DFT results

A neutral C vacancy (site 4 of 6) in GeSi6C6Sn (Cm) (28-atom cell) was studied in MS-B86bl, where its DOS near EF (about ±0.4 eV) equals 0.111 states/eV per atom.
The (010) surface of MnPdTe4 (C2/m) (8.0 Å film) was studied in DFT (PBEsol), where its magnetic moment per atom equals 0.5 μ_B/atom.
Within HSEsol, the (010) face of orthorhombic ordered In0.2Ga0.2Al0.6Sb (Imm2, no. 44) (d_slab = 6.6 Å) is found to have a calculated band-gap energy of 0.5 eV.
Within HSE03, the (100) face of tetragonal CaAg2GeSi (I4mm, no. 107) (d_slab = 8.5 Å) (remark: doubtful: it includes the strain energy of another functional's geometry) is found to have a surface energy σ of 1.0 J/m2.
monoclinic B4PAs2Sb (Cm, no. 8) was studied in r2SCAN meta-GGA, where its E_form equals 0.0 eV atom⁻¹.
Within HSE06 hybrid DFT, a neutral Mo antisite on the Nb site in rhombohedral Nb3Mo3PtAl (R3, no. 146) (vs. pure elements, 32 atoms/cell) (remark: doubtful: it includes the strain energy of another functional's geometry) is found to have a formation enthalpy of 0.4 eV.
trigonal CoAl5 (P-3m1, no. 164) was studied in HSE06 hybrid DFT (remark: doubtful: the cells may be in different spin or electronic states, so their differences needn't come from the stated change), where its magnetic moment per atom equals 0.2 μ_B/atom.
Within BEEF-vdW, a neutral N self-interstitial in rhombohedral Hf6TiN7 (R-3, no. 148) (28-site supercell) is found to have a DOS near EF (about ±0.4 eV) of 0.293 states/eV per atom.
A neutral Mn vacancy in tetragonal SrMnNiGe2 (I-4m2, no. 119) (vs. pure elements, 25 atoms/cell) was studied in r2SCAN meta-GGA, where its formation enthalpy equals 1.0 eV.
tetragonal Ba2SrReO6 (I4/m, no. 87) was studied in DFT (PBEsol), where its DOS near EF (about ±0.4 eV) equals 0.478 states/eV per atom, its degree of spin polarisation around EF equals 19.06 % and its maximum local spin moment equals 0.216 μB.
Within DFT (PBEsol), Rh substituting for Ta in M'-YTaO4 (P2/c) (1 in 4) is found to have a lattice parameter a of 5.088 Å, a length of lattice vector b of 5.430 Å, a unit-cell edge length c of 5.288 Å, an average distance from the impurity site to the 6 nearest atoms of 1.975 Å and a relative change in volume per atom of -0.101 %.
Within HSE06 hybrid DFT, Nb substituting for Sc in ScTe (P63/mmc) (1 in 16) is found to have a DOS near EF (about ±0.4 eV) of 0.468 states/eV per atom.
A (10-11) film of Co5Te6 (about 11 Å thick, with S for the outermost Te) was studied in DFT (PBEsol), where its workfunction equals 4.9 eV.
Within r2SCAN meta-GGA, a neutral Te vacancy in tetragonal Ta4CuTe4Se4 (I-4m2, no. 119) (26-site supercell) (remark: doubtful: the average over energy may be far from the value at the Fermi level itself, and can even change the other way) is found to have a DOS near EF (about ±0.4 eV) of 0.409 states/eV per atom.
Within HISS, the (100) face of tetragonal ordered In0.2Ga0.8As0.4Sb0.6 (I-4m2, no. 119) (d_slab = 8.5 Å) is found to have a calculated direct band gap of 1.107 eV.
Within DFT (PBEsol), monoclinic Ba2PbZr3O9 (C2, no. 5) is found to have a conduction-band effective mass of 0.63 m_e.